{"formula": "oxygen vacancy near the a-Al₂O₃/a-InGaZnO₄ interface", "case": "0.7 Å from interface 2 on the amorphous InGaZnO₄ side", "xc": "HISS", "remark": "one site in one model; shallow levels aren't counted; a lower structure may be missing", "only stable charge state within the gap of amorphous InGaZnO₄ [e]": 2}
{"formula": "near-interfacial V_O defect with one F atom added, a-SiO₂ on a-InGaZnO₄", "case": "0.8 Å from interface 1 on the amorphous InGaZnO₄ side", "xc": "HSE06", "remark": "one site in one model; shallow levels aren't counted", "only stable charge state within the gap of amorphous InGaZnO₄ [e]": 1}
{"formula": "oxygen vacancy near the a-HfO₂/a-InGaZnO₄ interface", "case": "site in the amorphous HfO₂ film, 4.3 Å off interface 1, CN = 3 (Hf)", "xc": "HSE06", "remark": "one site in one model; shallow levels aren't counted; a nearby site is lower; a lower state of another sort isn't counted; includes a wider rearrangement of the stack; a lower structure may be missing", "only stable charge state within the gap of amorphous InGaZnO₄ [e]": 2}